{"formula": "Co2MnCrTa2", "sg": "C2/m", "xc": "SevenNet-0 (machine-learned potential)", "Hill-averaged shear modulus GH [GPa]": 46.15, "VRH Young's modulus [GPa]": 127.7, "largest normal-mode wavenumber at the simulation cell's Brillouin-zone center [cm^-1]": 285.9, "mixing energy relative to Ta2CrMn3 and Ta2CrCo3 in the R-3m structure [meV per atom]": 14.68, "polycrystalline Poisson's ratio ν (Hill average)": 0.384, "vL (polycrystal) [km/s]": 4.439}
{"formula": "InCd2Co6Sc3", "sg": "C2/m", "xc": "PET-OMat-S (machine-learned potential)", "Hill-averaged shear modulus GH [GPa]": 51.66, "VRH Young's modulus [GPa]": 135.2, "largest normal-mode wavenumber at the simulation cell's Brillouin-zone center [cm^-1]": 252.2, "polycrystalline Poisson's ratio ν (Hill average)": 0.309, "vL (polycrystal) [km/s]": 4.938, "transverse sound velocity vt of the polycrystalline aggregate [km/s]": 2.596}
{"formula": "Ga3ZnY2", "sg": "P3m1", "xc": "PET-OMAD-S (machine-learned potential)", "Hill-averaged shear modulus GH [GPa]": 48.09, "VRH Young's modulus [GPa]": 118.5, "c11 [GPa]": 154.2, "c12 [GPa]": 41.15, "c13 [GPa]": 56.07, "c33 [GPa]": 78.13}
{"formula": "Ru3Fe", "sg": "C2/m", "xc": "MACE-MPA-0 (machine-learned potential)", "remark": "not the ground state", "Hill-averaged shear modulus GH [GPa]": 150.5, "VRH Young's modulus [GPa]": 374.8, "polycrystalline Poisson's ratio ν (Hill average)": 0.245, "vL (polycrystal) [km/s]": 6.343, "transverse sound velocity vt of the polycrystalline aggregate [km/s]": 3.687, "Debye temperature from elastic constants [K]": 512.0}
{"formula": "Zn3HgMg2Te6", "sg": "P3m1", "xc": "PET-OMat-S (machine-learned potential)", "Hill-averaged shear modulus GH [GPa]": 15.31, "VRH Young's modulus [GPa]": 40.37, "c11 [GPa]": 57.66, "c12 [GPa]": 28.47, "c13 [GPa]": 22.90, "c33 [GPa]": 69.85}
{"formula": "Sn2Pb3Se4Te", "sg": "R3m", "xc": "DFT (PBEsol)", "Hill-averaged shear modulus GH [GPa]": 30.19, "VRH Young's modulus [GPa]": 75.88, "c11 [GPa]": 90.57, "c12 [GPa]": 25.18, "c13 [GPa]": 40.41, "c33 [GPa]": 74.62}
{"formula": "ordered Li0.5Na0.5GaS2", "sg": "I-4", "xc": "PET-OMat-S (machine-learned potential)", "Hill-averaged shear modulus GH [GPa]": 16.35, "VRH Young's modulus [GPa]": 43.13, "c11 [GPa]": 64.77, "c12 [GPa]": 26.98, "c13 [GPa]": 34.16, "c33 [GPa]": 42.38}
{"formula": "Zn3Hg2MgSe6", "sg": "P3m1", "xc": "PET-OMAD-S+D3(BJ) (machine-learned potential)", "Hill-averaged shear modulus GH [GPa]": 16.79, "VRH Young's modulus [GPa]": 45.95, "c11 [GPa]": 79.51, "c12 [GPa]": 48.99, "c13 [GPa]": 41.01, "c33 [GPa]": 104.8}
{"formula": "ordered Sr0.25Ca0.75Te0.25S0.75", "sg": "Amm2", "xc": "PET-MAD-S 1.6 (machine-learned potential)", "Hill-averaged shear modulus GH [GPa]": 34.02, "VRH Young's modulus [GPa]": 83.64, "largest normal-mode wavenumber at the simulation cell's Brillouin-zone center [cm^-1]": 264.7, "mixing energy relative to SrCa3S4 and SrCa3Te4 in the Cmmm structure [meV per atom]": 56.70, "polycrystalline Poisson's ratio ν (Hill average)": 0.229, "vL (polycrystal) [km/s]": 5.358}
{"formula": "AlMoNb4", "sg": "P4/mmm", "xc": "PET-MAD-S 1.6 (machine-learned potential)", "Hill-averaged shear modulus GH [GPa]": 44.04, "VRH Young's modulus [GPa]": 120.2, "c11 [GPa]": 195.7, "c12 [GPa]": 125.0, "c13 [GPa]": 118.9, "c33 [GPa]": 212.2}
{"formula": "PdSrO3", "sg": "Cmcm", "xc": "SevenNet-0+D3(BJ) (machine-learned potential)", "remark": "doubtful: it relaxed to a cell whose proportions differ from the given one's by over 8%", "Hill-averaged shear modulus GH [GPa]": 60.20, "VRH Young's modulus [GPa]": 156.1, "largest normal-mode wavenumber at the simulation cell's Brillouin-zone center [cm^-1]": 490.1, "polycrystalline Poisson's ratio ν (Hill average)": 0.296, "vL (polycrystal) [km/s]": 5.626, "transverse sound velocity vt of the polycrystalline aggregate [km/s]": 3.028}
{"formula": "AlHfSr2O6", "sg": "Fm-3m", "xc": "MACE-MPA-0 (machine-learned potential)", "Hill-averaged shear modulus GH [GPa]": 69.51, "VRH Young's modulus [GPa]": 180.5, "c11 [GPa]": 254.9, "c12 [GPa]": 96.16, "c44 [GPa]": 63.63, "polycrystalline Poisson's ratio ν (Hill average)": 0.298}
{"formula": "VWGe4", "sg": "C2/m", "xc": "PET-OMAD-S (machine-learned potential)", "Hill-averaged shear modulus GH [GPa]": 121.4, "VRH Young's modulus [GPa]": 291.4, "polycrystalline Poisson's ratio ν (Hill average)": 0.200, "vL (polycrystal) [km/s]": 5.699, "transverse sound velocity vt of the polycrystalline aggregate [km/s]": 3.491, "Debye temperature from elastic constants [K]": 469.5}
{"formula": "Ni2NbSi2", "sg": "I4/mmm", "xc": "PET-OMAD-S (machine-learned potential)", "Hill-averaged shear modulus GH [GPa]": 62.28, "VRH Young's modulus [GPa]": 168.4, "c11 [GPa]": 232.9, "c12 [GPa]": 157.1, "c13 [GPa]": 164.7, "c33 [GPa]": 281.1}
{"formula": "Fr2AsOClF4", "sg": "I4mm", "xc": "DFT (PBEsol)", "Hill-averaged shear modulus GH [GPa]": 5.37, "VRH Young's modulus [GPa]": 14.10, "c11 [GPa]": 32.35, "c12 [GPa]": 9.68, "c13 [GPa]": 7.27, "c33 [GPa]": 12.35}
{"formula": "AsNO", "sg": "I212121", "xc": "r2SCAN meta-GGA", "Hill-averaged shear modulus GH [GPa]": 30.03, "VRH Young's modulus [GPa]": 73.66, "polycrystalline Poisson's ratio ν (Hill average)": 0.227, "vL (polycrystal) [km/s]": 4.660, "transverse sound velocity vt of the polycrystalline aggregate [km/s]": 2.771}
{"formula": "IBr3Cl4", "sg": "Pm", "xc": "rVV10", "Hill-averaged shear modulus GH [GPa]": 5.40, "VRH Young's modulus [GPa]": 14.20, "largest normal-mode wavenumber at the simulation cell's Brillouin-zone center [cm^-1]": 302.3, "mixing energy relative to ICl and BrCl in the Cm structure [meV per atom]": 5.456, "polycrystalline Poisson's ratio ν (Hill average)": 0.315}
{"formula": "Zr3Te2Se", "sg": "R32", "xc": "DFT (PBEsol)", "Hill-averaged shear modulus GH [GPa]": 66.71, "VRH Young's modulus [GPa]": 166.9, "largest normal-mode wavenumber at the simulation cell's Brillouin-zone center [cm^-1]": 237.2, "mixing energy relative to ZrTe and ZrSe in the P-6m2 structure [meV per atom]": 43.48, "polycrystalline Poisson's ratio ν (Hill average)": 0.251, "vL (polycrystal) [km/s]": 5.128}
{"formula": "Ba2PBr", "sg": "R-3m", "xc": "DFT (PBEsol)", "Hill-averaged shear modulus GH [GPa]": 17.29, "VRH Young's modulus [GPa]": 44.03, "c11 [GPa]": 59.42, "c12 [GPa]": 19.42, "c13 [GPa]": 23.10}
{"formula": "Ga4BAs3Sb2", "sg": "Cm", "xc": "DFT (PBEsol)", "Hill-averaged shear modulus GH [GPa]": 44.92, "VRH Young's modulus [GPa]": 110.9, "polycrystalline Poisson's ratio ν (Hill average)": 0.234, "hardness (Vickers, empirical estimate) [GPa]": 6.783, "vL (polycrystal) [km/s]": 4.829}
{"formula": "Al4In3P4Sb3", "sg": "R3m", "xc": "PET-OMat-S (machine-learned potential)", "Hill-averaged shear modulus GH [GPa]": 20.82, "VRH Young's modulus [GPa]": 55.07, "c11 [GPa]": 75.72, "c12 [GPa]": 30.35, "c13 [GPa]": 38.53, "c33 [GPa]": 108.0}
{"formula": "Cu2IrHg", "sg": "P4/mmm", "xc": "PET-OMAD-S (machine-learned potential)", "Hill-averaged shear modulus GH [GPa]": 59.85, "VRH Young's modulus [GPa]": 161.7, "c11 [GPa]": 243.2, "c12 [GPa]": 158.6, "c13 [GPa]": 155.3, "c33 [GPa]": 205.6}
{"formula": "Ga5InSb4As2", "sg": "P1", "xc": "PET-OMat-S (machine-learned potential)", "Hill-averaged shear modulus GH [GPa]": 27.78, "VRH Young's modulus [GPa]": 69.44, "polycrystalline Poisson's ratio ν (Hill average)": 0.250, "hardness (Vickers, empirical estimate) [GPa]": 4.194, "vL (polycrystal) [km/s]": 3.971, "transverse sound velocity vt of the polycrystalline aggregate [km/s]": 2.293}
{"formula": "CuPdHf", "sg": "I4mm", "xc": "PET-MAD-S 1.6 (machine-learned potential)", "Hill-averaged shear modulus GH [GPa]": 54.19, "VRH Young's modulus [GPa]": 143.0, "c11 [GPa]": 164.9, "c12 [GPa]": 113.2, "c13 [GPa]": 98.29, "c33 [GPa]": 251.0}